| Formula | Symmetry | System | Theory | Remark | Calculated energy band gap [eV] | measured |
|---|---|---|---|---|---|---|
| CuGa3P2S2 | P-4m2 | - | r2SCAN+rVV10 | - | 1.1 | - |
| Sr3AlWN5 | C2/c | - | r²SCAN | - | 2.6 | - |
| NaV4O8 | I-4 | - | r²SCAN | - | 0.0 | - |
| Cu2ZnO4 | Fd-3m | - | HSE06 | - | 1.6 | - |
| BaSrZrO4 | Pbcm | - | r²SCAN | - | 3.8 | - |
| B3C10N3 | Cm | - | HSE06 | - | 0.7 | - |
| CaZn2O3 | Pmn21 | - | r²SCAN | - | 1.5 | - |
| SnGeTe3 | P-31m | - | HSE06 | - | 0.0 | - |
| ErMo3 | Pmc2_1 | - | r²SCAN | 4f levels left out | 0.0 | - |
| NiAl2GeO6 | R3 | - | HSE06 | - | 5.1 | - |
| MgGaAt5 | P21/m | - | r2SCAN+rVV10 | - | 1.6 | - |
| Ag2Hg2GeO5 | C2 | - | r2SCAN+rVV10 | - | 0.2 | - |
| VRh2Ir | P4/mmm | - | r²SCAN | - | 0.0 | - |
| K2Ba3Pd4O8 | Pm | - | HSE06 | - | 3.3 | - |
| SrCaThTe4 | P2/m | - | r2SCAN+rVV10 | - | 1.8 | - |
| AlPO4 | I41 | - | r²SCAN | - | 5.4 | AlPO4 (phase not stated): optical gap 8.1 eV |
| NiZnAsBr | P2_1/m | - | r2SCAN+rVV10 | - | 0.0 | - |
| YSc3Fe6Si2 | P3m1 | - | r²SCAN | - | 0.0 | - |
| CsK2LiGe4 | Pnma | - | HSE06 | - | 1.9 | - |
| Ti4Mn2O | Fd-3m | no spin | r²SCAN | - | 0.0 | - |
| FeBi | P6_3/mmc | - | r2SCAN+rVV10 | - | 0.0 | - |
| GaAlTe2 | I-42d | - | r2SCANh | - | 2.1 | - |
| sulphur | P2/c | no spin | r2SCAN+rVV10 | - | 1.9 | S (orthorhombic, Fddd): band gap 2.6 eV |
| Co3SnSi | R-3m | - | r²SCAN | - | 0.0 | - |
| BaBiCuF7 | Pc | - | r²SCAN | - | 1.5 | - |
| Fe3AlN4 | P-43m | - | r²SCAN | - | 0.6 | - |
| LaVS4 | P21/c | - | r2SCAN+rVV10 | - | 0.3 | - |
| Al2Ge | Pmma | - | r²SCAN | - | 0.0 | - |
| K3Ag5F16 | P422 | - | an optimally tuned hybrid with spin-orbit coupling | - | 3.0 | - |
| Ge2TaSe4 | P63/mmc | - | r2SCAN+rVV10 | - | 0.0 | - |
| CdFe4V2O12 | R3m | - | HSE06 | - | 3.2 | - |
| BeCN2 | Pca21 | - | HSE06 | - | 3.0 | - |